DFT results

bare TiN(100) slab, reaction Ru(dmbd)(CO)3 → Ru(dmbd)(CO)2* + CO* (Ru(dmbd)(CO)3 = tricarbonyl(2,3-dimethylbutadiene)ruthenium) at a full inhibitor layer of acetylacetone (enol) (bound by Hacac → C5H7O2* + ½ H2; 3.4 per nm²), less one molecule per cell,, surface cell area 1.78 nm²
functional: r2SCAN+rVV10
Bader charge of the reacting Ti atom at the transition state: 1.90 e
Bader charge of the reacting N atom at the transition state: -1.69 e
Bader charge of the reacting Ru atom at the transition state: 0.75 e
Bader charge of the reacting C atom at the transition state: 0.81 e

the gas-phase reaction MoOBr → MoBr + O
functional: PBE0-D3(BJ)
remark: not checked against measurements
reaction enthalpy at 298 K: 574.2 kJ/mol
reaction entropy at 298 K and 1 bar: 119 J/(mol K)

Si at a (11-24)[1-100] STGB in hcp Ru, at interstitial sites, 1.55 atoms nm⁻² of solute
functional: r2SCAN + Landauer transport
remark: this method missed its lab check on pure metals' clean boundaries; may not be converged
specific resistance added to the clean boundary's: -0.062 fΩ m²
specific resistance: 0.681 fΩ m²
mean electron reflection probability: 54.6 %
Landauer conductance per area: 0.8011 ×10¹⁵ S/m²

gaseous SnF3I, name: trifluoroiodotin
functional: ωB97M-V//ωB97X-D3(BJ)
I 5p share of the orbital emptied by vertical ionization: 95 %
root-mean-square radius of the orbital emptied by vertical ionization: 1.5 Å

H2S over Mo(110) half covered by a (2×1) O adlayer in threefold hollows, associative (non-dissociative) adsorption at 0.89 nm⁻²
functional: r2SCAN+rVV10
remark: at best metastable, as a reacted form is lower in r2SCAN+rVV10
deformation energy of the surface: 0.14 eV
deformation energy of the adsorbate: 0.01 eV
interaction energy of the deformed adsorbate and surface: -0.95 eV
nonlocal dispersion term of the adsorption energy: -0.24 eV
zero-point energy change on adsorption: 0.08 eV
highest harmonic wavenumber of the adsorbate: 2626 cm-1

Si(001) surface with a 2×1 surface unit cell and H termination, reaction Ge2H6(g) + H* → GeH3* + GeH4(g) (exchange with a surface group; the molecule's Ge atom gives one of its own H atoms to the leaving group, and takes the surface's) at a surface Ge atom next to Si, 2.36 nm² supercell
functional: ωB97M-V//r2SCAN+rVV10 with a CCSD(T) cluster correction
remark: not checked against measurements
activation barrier (from the adsorbed state): 1.83 eV
transition-state energy (relative to the separated reactants): 1.34 eV
reverse barrier (from the adsorbed products): 1.95 eV
overall barrier (largest rise from any state to a later one, desorption included): 1.83 eV

the reaction AlH3Cl* → AlH2Cl* + H* on Al-terminated Al3Ti(110)
functional: harmonic transition-state theory on optB88-vdW//rev-vdW-DF2
remark: the same calculation in rev-vdW-DF2 missed its lab check on barriers; the saddle is mainly another motion than the bond's breaking
log10 of the forward rate constant in s⁻¹ (200 °C): 10.8
log10 of the forward rate constant in s⁻¹ (300 °C): 11.2
log10 of the forward rate constant in s⁻¹ (400 °C): 11.4
log10 of the backward rate constant in s⁻¹ (300 °C, per site at unit coverages): 10.5

InAs (F-43m) with Sn on 6.25% of the In sites (1.1×10²¹ cm⁻³), periodic array of neutral dopants, at the undoped r2SCAN+rVV10 lattice, no spin-orbit coupling
functional: LAK on r2SCAN geometries
remark: not checked against measurements; the sampled k-points may miss some valleys
Fermi level above the conduction band edge (undoped host with as many electrons in jellium): 1.318 eV

cubic Ag in Fm-3m, atomic sulfur adsorbed on the (111) surface, S adsorbed at a mid-terrace hcp site, coordinated to 3 terrace Ag atoms, on unreconstructed stepped (557) with 14.1 Å terraces and close-packed, square-microfacet A steps, one S every 8.6 Å along the step direction
functional: GGA-PBEsol
remark: converged only to about 0.04 eV
change in the work function from the clean surface's: 0.25 eV

amorphous 2:1:3 indium-gallium-zinc oxide, O atom (bonded to 3 In; to 3 In and 1 Zn without the defect; 2.76 Å from the defect) at an O vacancy holding two H (charge 0; as two H on metals; the missing O was bonded to 1 In and 2 Zn; nearest metals Zn at 2.2 Å, In at 2.2 Å, Zn at 2.4 Å, In at 2.9 Å and Zn at 3.2 Å)
functional: HSE06 on r2SCAN geometries
remark: such values missed their lab check; a learned potential made the glass
quadrupole coupling C_Q of ¹⁷O: 5.50 MHz

β-Si3N4 in P63/m, B on Si's site, charge -1, Cs symmetry
functional: PBEsol at r2SCAN's lattice
mean distance from B to 4 N neighbours (for the defect's B): 1.608 Å

dissociation of adsorbed SiHCl3 into SiHCl2* and Cl* on Si-terminated C54 TiSi2(111)
functional: rev-vdW-DF2
remark: a lower path, on which other bonds change too, may exist
Cl-Si distance in the transition state (breaking bond): 2.25 Å
magnitude of the transition state's imaginary frequency (rigid slab): 66 cm-1
net Bader charge on the adsorbate in the transition state: -0.39 e
zero-point correction to the forward barrier: -0.04 eV

rutile GeO2 in P42/mnm, Ga on Ge's site, charge -1, atom: O with 2 Ge at 1.85 Å and 1 Ga at 1.94 Å, 1.9 Å from the defect
functional: HSE06 ΔSCF on r2SCAN geometries
remark: such values missed their lab check
core-level O 1s binding-energy shift (relative to the perfect crystal): -0.78 eV

mono-F-terminated Si(100)-(2×1) (one F bonded to each dimer atom), etch step (*Si)2(*SiF)Si• + IF5(g) → (*Si)2(*SiF)SiF + IF4(g) (the dangling bond taking F from IF5), 1.18 nm² supercell
functional: transition-state theory on HSE06-D3(BJ)//r2SCAN+rVV10
remark: this method missed its lab check on barriers; semilocal DFT tends to lower or remove radicals' barriers
log10 of the rate of crossing the barrier in s⁻¹ (from the gas at 1 Torr, per free site, 25 °C): 3.3
log10 of the rate of crossing the barrier in s⁻¹ (from the gas at 1 Torr, per free site, 250 °C): 2.6
log10 of the rate of crossing the barrier in s⁻¹ (from the gas at 1 Torr, per free site, 600 °C): 2.5
log10 of the rate constant of crossing the barrier in s⁻¹ (from the adsorbed state, 25 °C): 6.9
log10 of the rate constant of crossing the barrier in s⁻¹ (from the adsorbed state, 250 °C): 9.6
log10 of the rate constant of crossing the barrier in s⁻¹ (from the adsorbed state, 600 °C): 11.0

α-AlF3(01-12) at its fivefold site, reaction Al(hfac)3* → Al vacancy + Al(hfac)3(g) at a top Al atom (originally bonded to 5 F), 1.92 nm² cell
functional: HSE06-D3(BJ)//r2SCAN+rVV10
remark: not checked against measurements; a state may be metastable
desorption energy of the etch product: 2.35 eV

Ba/F co-substituted anatase TiO2 with 1 Ba on the Ti sublattice and 2 F on the O sublattice per 8 f.u., lowest-energy configuration found, relaxed to zero stress, space group P-42m, parent anatase axes with a ≤ b
functional: GGA-PBEsol
remark: the same calculation in r2SCAN+rVV10 missed its lab check
soft-mode frequency along a: 67 cm-1
soft-mode frequency along b: 67 cm-1
soft-mode frequency along c: 244 cm-1
soft-mode share of the ionic permittivity along a: 0.14
soft-mode share of the ionic permittivity along b: 0.14
soft-mode share of the ionic permittivity along c: 0.19

amorphous 2:2:1 indium-gallium-zinc oxide, O atom (bonded to 2 In, 1 Ga and 1 Zn; to 1 In, 1 Ga and 1 Zn without the defect; 3.71 Å from the defect) at interstitial H (charge +1; as a hydroxyl; nearest metals Ga at 2.2 Å, Ga at 2.5 Å, Ga at 2.7 Å, In at 2.8 Å and Ga at 3.3 Å)
functional: HSE06 on r2SCAN geometries
remark: such values missed their lab check; a learned potential made the glass
quadrupole coupling C_Q of ¹⁷O: -2.91 MHz

low quartz (O2Si), carbon-on-silicon substitution
functional: HSE06
remark: a charge may not be stable; the carriers may be the host's own; the host's gap may be too narrow
transition level above valence band (+2/+1): 0.77 eV
transition level below conduction band (+2/+1): 7.05 eV

surface dissociation step C2H5* + * → C2H4* + H* on Al/Co-terminated CoAl(110)
functional: r2SCAN+rVV10//rev-vdW-DF2
remark: the same calculation in rev-vdW-DF2 missed its lab check; the slab's lower magnetic state isn't used
activation barrier from the adsorbed reactant: 0.14 eV

cubic Al2La in Fd-3m, No. 227, off-center Cl on Al's site
functional: r2SCAN + defect scattering theory
remark: not checked against measurements
residual resistivity in the dilute limit: 41.3 μΩ cm per at.%

SiH3SiH2 adsorbed on the CH2CHCH2-precovered Si-terminated CoSi2(111) surface (6.3 CH2CHCH2/nm²), supercell area of 1.12 nm²
functional: RPBE//rev-vdW-DF2
remark: the same calculation in rev-vdW-DF2 missed its lab check on clean surfaces; the surface itself rearranges; the layer rearranges into a higher form than its reference, and a lower one may exist; the search may have missed a lower arrangement of the layer
formation energy (against SiH4(g) and H2(g)): 1.85 eV

low-density a-InGaZnO4 model with ρ = 5.53 g·cm⁻³, O atom (bonded to 2 Ga and 1 Zn; 2.95 Å from the defect) at an O vacancy holding one H (charge -1; as H on metal; the missing O was bonded to 1 In and 2 Ga; nearest metals Ga at 1.6 Å, In at 2.3 Å, Ga at 2.6 Å, Zn at 3.5 Å and Ga at 3.5 Å)
functional: r²SCAN
remark: not checked against measurements; a learned potential made the glass; metals trap two of the electrons, and in HSE06 such forms are almost never as stable as charge +1; includes a lasting rearrangement of the glass; without the cell's charged background, about 0.2 eV higher per unit of positive charge; with the core hole its sign may differ
initial-state O 1s binding-energy shift (relative to its element's mean in the defect-free film): 0.29 eV
initial-state O 1s binding-energy shift (relative to the same atom without the defect): 0.12 eV

the gas-phase dissociative ionization e⁻ + Pt(PF3)2 → Pt(PF3) + PF3⁺ + 2 e⁻
functional: PBE0-D3(BJ)//ωB97X-D3(BJ)
remark: not checked against measurements
thermochemical threshold energy at 0 K: 13.15 eV

gas-phase reaction SnMe(NMe2)3 + H2O → Sn(NMe2)3(OH) + CH4
functional: ωB97M(2)//PBE0-D3(BJ)
remark: not checked against measurements; the barrier from the reactants' complex may be much higher
activation enthalpy at 298 K (one step, from separated reactants): 133.6 kJ/mol

180° domain wall on (110) in polar orthorhombic (Pca21) ZrO2, with the tetragonal pattern kept and the polar layers in register
functional: r²SCAN
remark: not checked against measurements
wall energy: 265.9 mJ/m²
barrier for the whole wall to move one step (with oxygen staying in its cation tetrahedron): 34.8 mJ/m²
change in polarization across the wall (with oxygen staying in its cation tetrahedron): 103.1 μC/cm²

gaseous CF3OCF=CF2, name: perfluoro(methyl vinyl ether)
functional: ωB97M-V//ωB97X-D3(BJ)
C 2p share of the extra electron's orbital in the relaxed anion: 58 %
C 2s share of the extra electron's orbital in the relaxed anion: 16 %
F 2p share of the extra electron's orbital in the relaxed anion: 15 %
share of the extra electron's orbital in the relaxed anion that lies outside the free atoms' occupied shells: 10 %
root-mean-square radius of the extra electron's orbital in the relaxed anion: 1.6 Å

electron-induced loss of a singly charged oxygen cation from gas-phase HNO leaving neutral NH and 2 free electrons
functional: r2SCAN-D4//ωB97X-D3(BJ)
remark: not checked against measurements
thermochemical threshold energy at 0 K: 18.61 eV

a-Al2O3 with a surface OH coverage of 7.2 per nm², reaction O-H* + MoCl5 → O-MoCl4* + HCl at a full inhibitor layer of HCOOH (bound by HCOOH + OH* → CHO2* + H2O; 4.5 per nm²), surface cell area 1.11 nm²
functional: r2SCAN+rVV10
remark: not checked against measurements; an unconfirmed saddle; one patch of a glass that a learned potential made; other bonds change too; the slab has a lower form
transition-state energy (relative to the separated reactants): 0.79 eV
activation barrier (from the adsorbed state): 2.15 eV
shift of the transition-state energy by the inhibitor (inhibited less uninhibited surface, each at its best site): 2.10 eV

cubic Ir in Fm-3m, freestanding 0.77 nm thick membrane with (100) surface orientation, made, 4-atomic-layer slab, ordered O adsorption on the top side at a coverage of 6.7 × 10¹⁴ atoms/cm²
functional: RPBE on rescaled r2SCAN geometries
remark: not checked against measurements
adsorption energy per O atom (against ½ O2, negative if bound, without zero-point energy): -1.74 eV

dissociative electron capture by B(CF3)3 in the gas phase giving B(CF3)2 + CF3⁻
functional: r2SCAN-D4//ωB97X-D3(BJ)
remark: not checked against measurements
thermochemical threshold energy at 0 K: 2.50 eV

Ruddlesden-Popper Sr2TiO4 with 2 Al for Ti and 1 O vacancy in 4 formula units, lowest arrangement found, stress-free, space group Cmmm, the ideal Ruddlesden-Popper cell's axes a ≤ b, single domain at 0 K and fixed strain
functional: GGA-PBEsol
remark: the same calculation in r2SCAN+rVV10 missed its lab check
permittivity between fields of ±1 MV/cm (along b): 46.4
polarization induced by 1 MV/cm (along b): 4.02 μC/cm²
energy density stored at 1 MV/cm (along b): 1.95 J/cm³

substitutional I on the N site (I_N) in freestanding monolayer h-BN
functional: r2SCAN+rVV10 with spin–orbit coupling
remark: the conduction band edge is a weakly bound state; such values missed their lab check
transition level below conduction band (+2/+1): 6.31 eV
transition level below conduction band (+1/0): 5.34 eV
transition level below conduction band (0/-1): 0.60 eV